{"compound": "wurtzite AlN", "system": "Pt-for-Al substitution (PtAl), charge -3, Pt relaxed off the site, no free-carrier scattering, 1e20 defects/cm³, averaged over directions", "method": "PBEsol (partly with r2SCAN force constants) + T-matrix and Boltzmann transport", "remark": "the same calculation in r2SCAN missed its lab check on dopants that give free carriers", "lattice thermal conductivity κ_L at 300 K in the mass-only approximation for defect scattering [W/(m·K)]": 111}
{"compound": "cassiterite (SnO2)", "experimental value": "thermal conductivity = 51.4 W/(m K) (tetragonal, single crystal, along c, 298 K, laser flash)", "method": "r2SCAN + Boltzmann transport (3- and 4-phonon and isotope scattering)", "remark": "not checked against measurements", "lattice thermal conductivity perpendicular to the c axis at 300 K [W/(m·K)]": 40.7, "lattice thermal conductivity along the c axis at 300 K [W/(m·K)]": 60.0}
{"compound": "beta-Ga2O3", "space_group": "C2/m", "system": "Nb on Ga's site, octahedral Ga site, charge +2, no free-carrier scattering, 1e20 defects/cm³, averaged over directions", "method": "r2SCAN + T-matrix and Boltzmann transport", "remark": "this method missed its lab check on dopants that give free carriers", "lattice thermal conductivity κ_L at 300 K in the mass-only approximation for defect scattering [W/(m·K)]": 18.5}
{"compound": "cubic diamond (C)", "system": "interstitial Cl atom (Cl_i), charge -1, no free-carrier scattering", "method": "r2SCAN + T-matrix and Boltzmann transport", "remark": "this method missed its lab check on dopants that give free carriers", "κ_ph (T = 300 K, n_def = 1 × 10¹⁷ cm⁻³) [W/(m·K)]": 2320, "300 K lattice thermal conductivity at a defect density of 1E18 cm-3 [W/(m·K)]": 2170, "lattice thermal conductivity (LTC) with 1 × 10^19 defects/cm^3 at T = 300 K [W/(m·K)]": 1470, "lattice thermal conductivity at 300 K for a defect concentration of 1 × 10²⁰ cm⁻³ [W/(m·K)]": 591, "κ_lat(300 K) at a defect concentration of 1×10²¹ cm⁻³ [W/(m·K)]": 215}
{"compound": "zinc-blende SiC", "system": "Se-for-C substitution (SeC), charge +1, 1 unpaired electron, no free-carrier scattering", "method": "PBEsol (partly with r2SCAN force constants) + T-matrix and Boltzmann transport", "remark": "the same calculation in r2SCAN missed its lab check on dopants that give free carriers; the defect's scattering is probably a little low; leaves out scattering by the defect's spin or reorientation; may not be converged in the phonon mesh; rough, as it's largely extrapolated to long waves", "κ_lat(300 K) at a defect concentration of 1×10²¹ cm⁻³ [W/(m·K)]": 74.8}
{"compound": "zinc-blende GeSi", "space_group": "F-43m", "system": "Sb on Si's site, ordered model, charge +1, no free-carrier scattering, 1e20 defects/cm³", "method": "r2SCAN + T-matrix and Boltzmann transport", "remark": "this method missed its lab check on dopants that give free carriers; the real, disordered material conducts heat much less well", "lattice thermal conductivity κ_L at 300 K in the mass-only approximation for defect scattering [W/(m·K)]": 57.1, "κ_lat at 300 K with the defect modeled as a pure force-constant perturbation [W/(m·K)]": 103}
{"compound": "wurtzite GaN", "space_group": "No. 186", "system": "Hf-for-Ga substitution (HfGa), charge +1, no free-carrier scattering, averaged over directions", "method": "PBEsol (partly with r2SCAN force constants) + T-matrix and Boltzmann transport", "remark": "the same calculation in r2SCAN missed its lab check on dopants that give free carriers; the defect's scattering is probably a little low; from a small supercell, whose images affect the defect strongly", "κ_ph (T = 300 K, n_def = 1 × 10¹⁷ cm⁻³) [W/(m·K)]": 224, "300 K lattice thermal conductivity at a defect density of 1E18 cm-3 [W/(m·K)]": 219, "lattice thermal conductivity (LTC) with 1 × 10^19 defects/cm^3 at T = 300 K [W/(m·K)]": 186, "lattice thermal conductivity at 300 K for a defect concentration of 1 × 10²⁰ cm⁻³ [W/(m·K)]": 101, "κ_lat(300 K) at a defect concentration of 1×10²¹ cm⁻³ [W/(m·K)]": 32.7}
{"compound": "α-Al2O3", "system": "Rh-for-Al substitution (RhAl), neutral, 1e20 defects/cm³, averaged over directions", "method": "PBEsol (partly with r2SCAN force constants) + T-matrix and Boltzmann transport", "remark": "the same calculation in r2SCAN missed its lab check", "lattice thermal conductivity κ_L at 300 K in the mass-only approximation for defect scattering [W/(m·K)]": 29.0, "κ_lat at 300 K with the defect modeled as a pure force-constant perturbation [W/(m·K)]": 34.1}
{"compound": "wurtzite ZnO", "space_group": "No. 186", "system": "Ca-for-Zn substitution (CaZn), neutral, 1e20 defects/cm³, averaged over directions", "method": "PBEsol (partly with r2SCAN force constants) + T-matrix and Boltzmann transport", "remark": "the same calculation in r2SCAN missed its lab check", "lattice thermal conductivity κ_L at 300 K in the mass-only approximation for defect scattering [W/(m·K)]": 44.5, "κ_lat at 300 K with the defect modeled as a pure force-constant perturbation [W/(m·K)]": 36.5}
{"compound": "zinc-blende InP", "space_group": "No. 216", "system": "Sb-for-In substitution (SbIn), charge +2, no free-carrier scattering, 1e20 defects/cm³", "method": "PBEsol (partly with r2SCAN force constants) + T-matrix and Boltzmann transport", "remark": "the same calculation in r2SCAN missed its lab check on dopants that give free carriers; the defect's scattering is probably a little low", "κ_lat at 300 K with the defect modeled as a pure force-constant perturbation [W/(m·K)]": 32.7}
{"compound": "c-BN", "system": "interstitial Fe atom (Fe_i), charge +2, no free-carrier scattering", "method": "r2SCAN + T-matrix and Boltzmann transport", "remark": "this method missed its lab check on dopants that give free carriers; the defect's scattering is probably a little low; rough, as it's largely extrapolated to long waves; rough, as a distortion around the defect is nearly unstable", "κ_lat(300 K) at a defect concentration of 1×10²¹ cm⁻³ [W/(m·K)]": 52.7}
{"compound": "rhombohedral Ga1 In1 O4 Zn1", "space_group": "No. 160", "system": "Au-for-Ga substitution (AuGa), ordered model, neutral, averaged over directions", "method": "r2SCAN + T-matrix and Boltzmann transport", "remark": "this method missed its lab check; the real, disordered material conducts heat much less well", "κ_ph (T = 300 K, n_def = 1 × 10¹⁷ cm⁻³) [W/(m·K)]": 24.7, "300 K lattice thermal conductivity at a defect density of 1E18 cm-3 [W/(m·K)]": 24.5, "lattice thermal conductivity (LTC) with 1 × 10^19 defects/cm^3 at T = 300 K [W/(m·K)]": 23.0, "lattice thermal conductivity at 300 K for a defect concentration of 1 × 10²⁰ cm⁻³ [W/(m·K)]": 17.3, "κ_lat(300 K) at a defect concentration of 1×10²¹ cm⁻³ [W/(m·K)]": 9.03}
{"compound": "bixbyite In2O3", "space_group": "No. 206", "system": "P-for-O substitution (PO), charge +5, P relaxed off the site, like an interstitial beside a vacancy, no free-carrier scattering, 1e20 defects/cm³", "method": "r2SCAN + T-matrix and Boltzmann transport", "remark": "this method missed its lab check on dopants that give free carriers; the defect's scattering is probably a little low; may not be converged in the phonon mesh; rough, as an atom is too loosely held to be harmonic", "κ_lat at 300 K with the defect modeled as a pure force-constant perturbation [W/(m·K)]": 5.52}
{"compound": "wurtzite BeO", "space_group": "No. 186", "system": "In-for-Be substitution (InBe), charge -1, no free-carrier scattering, 1e20 defects/cm³, averaged over directions", "method": "PBEsol (partly with r2SCAN force constants) + T-matrix and Boltzmann transport", "remark": "the same calculation in r2SCAN missed its lab check on dopants that give free carriers; the defect's scattering is probably a little low; from a small supercell, whose images affect the defect strongly", "κ_lat at 300 K with the defect modeled as a pure force-constant perturbation [W/(m·K)]": 139}
{"compound": "rutile GeO2", "space_group": "P42/mnm", "system": "In on Ge's site, charge -1, no free-carrier scattering, 1e20 defects/cm³, averaged over directions", "method": "HSE06 (partly with r2SCAN force constants) + T-matrix and Boltzmann transport", "remark": "the same calculation in r2SCAN missed its lab check on dopants that give free carriers", "lattice thermal conductivity κ_L at 300 K in the mass-only approximation for defect scattering [W/(m·K)]": 49.0}
{"compound": "MgO", "space_group": "Fm-3m", "system": "N on O's site, neutral, 1 unpaired electron, 1e20 defects/cm³", "method": "HSE06 (partly with r2SCAN force constants) + T-matrix and Boltzmann transport", "remark": "the same calculation in r2SCAN missed its lab check; leaves out scattering by the defect's spin or reorientation; the change in the bonds probably reaches beyond the atoms calculated", "lattice thermal conductivity κ_L at 300 K in the mass-only approximation for defect scattering [W/(m·K)]": 54.8, "κ_lat at 300 K with the defect modeled as a pure force-constant perturbation [W/(m·K)]": 46.0}
{"compound": "zinc-blende AlAs", "system": "interstitial B atom (B_i), charge +1, no free-carrier scattering, 1e20 defects/cm³", "method": "r2SCAN + T-matrix and Boltzmann transport", "remark": "this method missed its lab check on dopants that give free carriers; the defect's scattering is probably a little low", "lattice thermal conductivity at 300 K with defect scattering from force-constant changes only (defect mass neglected) [W/(m·K)]": 32.2}
{"compound": "zinc-blende InAs", "space_group": "F-43m", "system": "Ta on In's site, charge +2, no free-carrier scattering, 1e20 defects/cm³", "method": "HSE06 (partly with r2SCAN force constants) + T-matrix and Boltzmann transport", "remark": "the same calculation in r2SCAN missed its lab check on dopants that give free carriers; the defect's scattering is probably a little low; the change in the bonds probably reaches beyond the atoms calculated; from a small supercell, whose images affect the defect strongly", "κ_lat at 300 K with boundary scattering (L = 20 nm) [W/(m·K)]": 2.55, "κ_lat at 300 K with boundary scattering (L = 100 nm) [W/(m·K)]": 4.86, "κ_lat at 300 K with boundary scattering (L = 1000 nm) [W/(m·K)]": 8.91}
{"compound": "beta-Si3N4", "space_group": "P63/m", "system": "B on Si's site, charge -1, no free-carrier scattering, averaged over directions", "method": "r2SCAN + T-matrix and Boltzmann transport", "remark": "this method missed its lab check on dopants that give free carriers; the defect's scattering is probably a little low; this method makes the pure crystal's conductivity far too high", "κ_ph (T = 300 K, n_def = 1 × 10¹⁷ cm⁻³) [W/(m·K)]": 205, "300 K lattice thermal conductivity at a defect density of 1E18 cm-3 [W/(m·K)]": 204, "lattice thermal conductivity (LTC) with 1 × 10^19 defects/cm^3 at T = 300 K [W/(m·K)]": 200, "lattice thermal conductivity at 300 K for a defect concentration of 1 × 10²⁰ cm⁻³ [W/(m·K)]": 170, "κ_lat(300 K) at a defect concentration of 1×10²¹ cm⁻³ [W/(m·K)]": 97.3}